{"formula": "RuTi", "sg": "Pm-3m", "case": "vacancy-assisted tin migration, occupying the Ru lattice site, associated with a missing Ru atom", "xc": "r2SCAN", "remark": "not checked against measurements; a structure wasn't relaxed in its final electronic state; an upper bound; activation energies built on it missed their lab check", "barrier to long-range 3D migration [eV]": 4.29, "E_saddle,max (solute hops) − E_min (solute–vacancy pair) [eV]": 1.48}
{"formula": "CW", "sg": "P-6m2", "case": "vacancy-assisted rhodium migration, occupying the C lattice site, associated with a missing C atom", "xc": "r2SCAN", "remark": "not checked against measurements; an upper bound; activation energies built on it missed their lab check", "activation energy for migration within the (001) plane [eV]": 3.93, "Em (3D), upper bound [eV]": 5.15, "E_saddle,max (solute hops) − E_min (solute–vacancy pair) [eV]": 1.27}
{"formula": "diffusion of the pair of substitutional Cl and a vacancy on Ti sites along the (011) twin boundary in C54 TiSi2", "case": "a < b < c", "xc": "r2SCAN", "remark": "not checked against measurements; the defect's lowest form includes an antisite, and might come apart", "migration barrier Em, [01-1] direction [eV]": 3.11}
{"formula": "RuSi", "sg": "Pm-3m", "case": "vacancy-assisted sodium migration, occupying the Ru lattice site, associated with a missing Ru atom", "xc": "RPBE on r2SCAN geometries", "remark": "not checked against measurements; an upper bound; sensitive to the numerical settings; activation energies built on it missed their lab check", "barrier to long-range 3D migration [eV]": 3.32, "E_saddle,max (solute hops) − E_min (solute–vacancy pair) [eV]": 1.15}
{"formula": "NTa2", "sg": "P-31m", "case": "vacancy-assisted indium migration, occupying the Ta lattice site, associated with a missing Ta atom", "xc": "r2SCAN", "remark": "not checked against measurements; activation energies built on it missed their lab check", "activation energy for migration within the (001) plane [eV]": 3.97, "Em (3D), upper bound [eV]": 4.49, "E_saddle,max (solute hops) − E_min (solute–vacancy pair) [eV]": 0.94}
{"formula": "CMo", "sg": "P-6m2", "case": "vacancy-assisted manganese migration, occupying the Mo lattice site, associated with a missing Mo atom", "xc": "optB86b-vdW on r2SCAN geometries", "remark": "not checked against measurements; activation energies built on it missed their lab check", "activation energy for migration within the (001) plane [eV]": 3.18, "Em (3D), upper bound [eV]": 3.43, "E_saddle,max (solute hops) − E_min (solute–vacancy pair) [eV]": 2.76}
{"formula": "Mo", "sg": "Im-3m", "case": "vacancy-assisted potassium migration, occupying the Mo lattice site, associated with a missing Mo atom", "xc": "RPBE on r2SCAN geometries", "remark": "not checked against measurements", "barrier to long-range 3D migration [eV]": 1.90, "E_saddle,max (solute hops) − E_min (solute–vacancy pair) [eV]": 1.90, "solute–vacancy binding energy (positive = attractive) [eV]": 1.18}
{"formula": "CNTi2", "sg": "I4_1/amd", "case": "vacancy-assisted manganese migration, atomically ordered alloy, impurity substituting for titanium and paired with a vacant titanium site", "xc": "RPBE on r2SCAN geometries", "remark": "not checked against measurements; activation energies built on it missed their lab check", "barrier to long-range 3D migration [eV]": 3.72, "E_saddle,max (solute hops) − E_min (solute–vacancy pair) [eV]": 2.67}
{"formula": "IrAl", "sg": "Pm-3m", "case": "Pd migration by the vacancy mechanism, on Al's site, paired with a vacancy of Al", "xc": "PBEsol on r2SCAN geometries", "remark": "not checked against measurements; activation energies built on it missed their lab check", "barrier to long-range 3D migration [eV]": 3.15, "E_saddle,max (solute hops) − E_min (solute–vacancy pair) [eV]": 3.32}
{"formula": "diffusion of the pair of substitutional P and a vacancy on Si sites along the Σ11 (113)[1-10] symmetric tilt grain boundary in fluorite NiSi2", "xc": "RPBE", "remark": "not checked against measurements", "migration barrier Em, [1-10] direction [eV]": 1.28, "migration barrier Em, [33-2] direction [eV]": 1.90, "lowest activation energy for migration along the boundary minus that in the bulk [eV]": 0.00, "migration barrier in the easiest direction minus the bulk's, plus the segregation energy [eV]": -0.85}
{"formula": "diffusion of the pair of substitutional Zn and a vacancy on Ru sites along the Σ3 (111)[1-10] symmetric tilt grain boundary in CsCl-type RuAl", "xc": "PBEsol", "remark": "not checked against measurements", "migration barrier Em, [1-10] direction [eV]": 2.73, "migration barrier Em, [11-2] direction [eV]": 2.73, "lowest activation energy for migration along the boundary minus that in the bulk [eV]": 0.31, "migration barrier in the easiest direction minus the bulk's, plus the segregation energy [eV]": -0.81}
{"formula": "diffusion of the interstitial Cu along the Σ9 (221)[1-10] symmetric tilt grain boundary in rock-salt TiN", "xc": "r2SCAN", "remark": "not checked against measurements; a path might leave an antisite behind", "migration barrier Em, [11-4] direction [eV]": 4.44, "lowest activation energy for migration along the boundary minus that in the bulk [eV]": 0.19, "migration barrier in the easiest direction minus the bulk's, plus the segregation energy [eV]": -6.22}